{"formula": "[BF(OH)2](aq)", "case": "trigonal planar, singlet", "xc": "ωB97M-V/SMD//B3LYP-D4 with no outer waters", "IAO charge on B [e]": 1.10, "IAO charge on the F ligand [e]": -0.46, "mean IAO partial charge on the OH ligands [e]": -0.32, "IAO partial charge of the most positively charged hydrogen atom [e]": 0.434}